DFT results

single O2 molecule in an interstitial position in amorphous 1:2 Ga-Zn oxide, next to a void, where at charge 0 it settles as triplet-state O2, both O atoms lacking metal bonds, Fermi level at the bottom of the conduction band, O2 gas as the reference state | DFT-HSE06 (remark: a learned potential made the glass; not checked against measurements, and a related check on crystals missed; without dispersion; one site in one model; includes a lasting rearrangement of the glass) | energy required to form the defect in charge state -1 0.65 eV
a-In-Zn-O (cation ratio In:Zn = 1:2), In atom (neighbours O at 2.17, 2.19, 2.20, 2.21, 2.23 and 2.32 Å; nearest metal Zn at 3.09 Å; 6.02 Å from the defect) at an O vacancy (charge +1; the missing O was bonded to 1 In and 3 Zn; nearest metals In at 2.2 Å, Zn at 2.4 Å, Zn at 2.5 Å, Zn at 2.6 Å and Zn at 3.3 Å) | HSE06 on r2SCAN geometries (remark: a learned potential made the glass; the structure isn't a minimum in HSE06; it may ionize in a larger cell; this form is never the stable one in HSE06) | local s spin magnetization inside the PAW sphere 0.001 electrons | n_p↑ − n_p↓ within the atomic PAW sphere 0.001 electrons | d component of the site-projected spin magnetisation (PAW sphere) 0.000 electrons